Computed values

GGA-PBEsol run on Co1 Ge1 Pd3 Si3 [Pm], external pressure of 8 GPa finished: calculated E_gap = 0.0 eV
GGA-PBE run on ordered MnS0.5Te0.5 [Cm] finished: calculated E_gap = 0.0 eV
GW (G0W0@PBE) run on lithium hydrosulfide [Ama2], sheared by +2.25% between the [001] and [010] axes finished: calculated E_gap = 5.8 eV
r²SCAN run on ordered Ba0.5Sr0.5HfO3 [P4/mmm], ordered P4/mmm structure with 33% unlike-atom pairs finished: calculated E_gap = 4.2 eV
HSE06@PBE run on Cs1 H2 O4 Sb1 [P2_1], cell parameters taken from CsH2PO4 finished: calculated E_gap = 4.5 eV
DFT-LDA run on ordered WS1.5Se0.5, 2D slab, in-plane strain: +2%, biaxial finished: calculated E_gap = 1.3 eV
BLYP run on O3-lithium cobalt oxide, ε_biax = -0.5% in the (11-20) plane finished: calculated E_gap = 0.9 eV
vdW-DF2 run on scandium aluminate [C2/m], (001) plane strained biaxially by +1.5%, remaining dimensions unchanged finished: calculated E_gap = 4.1 eV
r²SCAN run on Pb3Sn2Se2Te3 [I4mm] finished: calculated E_gap = 0.3 eV
GGA-PBE run on SiGe [Pmna], +1.5% shear strain between [100] and [010] finished: calculated E_gap = 0.4 eV [experiment: Si0.5Ge0.5 (alloy, amorphous): optical gap 1.45 eV (film, hydrogenated a-Si,Ge:H, about 50 at.% Ge, glow discharge, Tauc plot)]
rev-vdW-DF2 run on W2Mo2SeTe7 [P3m1], +2.4% shear strain between [1-100] and [0001] finished: calculated E_gap = 0.5 eV
DFT-LDA run on As2 Bi1 Br2 V1 [Pmm2] finished: calculated E_gap = 0.0 eV
GGA-PBE run on CdHgSTe [P3m1], +0.5% uniaxial strain along [0001] finished: calculated E_gap = 0.0 eV
LDA (VWN) run on ordered Ge0.25Si0.75C [Pmm2] finished: calculated E_gap = 1.4 eV
GGA-PBE run on ordered Cd0.5Hg0.5Se0.5Te0.5 [P3m1], ε_biax = -2% in the (0001) plane finished: calculated E_gap = 0.0 eV
DFT-LDA run on anti-K2NiF4-type Ba4As2O finished: calculated E_gap = 0.6 eV
HSE06@PBE run on ordered Hf0.75Zr0.25O2 [Pmm2] finished: calculated E_gap = 6.4 eV
DFT-LDA run on ordered Ga0.875Al0.125N [Cm] finished: calculated E_gap = 2.2 eV
PBE+D3(BJ) run on Hf2 S10 Sn1 Zr2 [P-3m1], ε_biax = +0.75% in the (0001) plane finished: calculated E_gap = 0.8 eV
GGA-PBE run on yttrium fluoride [Pnma] finished: calculated E_gap = 7.6 eV
HSE06@PBE run on ordered Hf0.5Zr0.5O2 [P2_1/c] finished: calculated E_gap = 5.7 eV
r²SCAN+rVV10 run on C1 Nb2 Ru1 [P6_3/mmc] finished: calculated E_gap = 0.0 eV
GW (G0W0@PBE) run on K1 Mg1 Sb1 [P4/nmm], cell parameters taken from KMgBi finished: calculated E_gap = 1.6 eV
AM05 run on Ge1 Pb7 [P-43m] finished: calculated E_gap = 0.0 eV